calcite-type indium borate
functional: G0W0 with the Bethe-Salpeter equation (from r2SCAN)
energy of the lowest-lying direct excitonic state at the G₀W₀+BSE level: 5.60 eV
calculated excitonic binding energy entering the optical bandgap: 0.44 eV

cubic dimagnesium carbide (Fm-3m)
functional: G0W0 with the Wannier-Mott model (from r2SCAN)
remark: with the binding by the Wannier-Mott model
energy of the lowest-lying direct excitonic state at the G₀W₀+BSE level: 2.46 eV

tetragonal hafnium silicate (I41/amd)
functional: G0W0 with the Bethe-Salpeter equation (from r2SCAN)
energy of the lowest-lying direct excitonic state at the G₀W₀+BSE level: 7.40 eV
calculated excitonic binding energy entering the optical bandgap: 1.20 eV

monoclinic AcBrS (P21/c)
functional: G0W0 with the Bethe-Salpeter equation (from r2SCAN)
energy of the lowest-lying direct excitonic state at the G₀W₀+BSE level: 4.46 eV
calculated excitonic binding energy entering the optical bandgap: 0.63 eV